## theta-aluminum oxide, Mg at the Al position complexed with Hf at the Al position, charge -1, spin 1/2, on the Al site with 6 O at a mean 1.93 Å and the Al site with 6 O at a mean 1.93 Å, about C1 symmetry, nucleus: Al with 4 O at 1.75 to 1.80 Å, 3.01 Å from the atom with the most spin
PBEsol on HSE06 geometries results
remark: the isotropic part lacks core polarization
isotropic ²⁷Al hyperfine coupling a: 33.5 MHz
axial ²⁷Al hyperfine coupling b (A∥ = a + 2b): 5.85 MHz

## wurtzite AlN (space group P63mc), Li on Al's site, charge -1, spin 1/2, about C3v symmetry, nucleus: Al with 4 N at 1.85 to 1.91 Å, 4.92 Å from the atom with the most spin, mean of 3 alike
HSE06 hybrid DFT results
remark: the isotropic part lacks core polarization
isotropic ²⁷Al hyperfine coupling a: 1.14 MHz
axial ²⁷Al hyperfine coupling b (A∥ = a + 2b): 0.61 MHz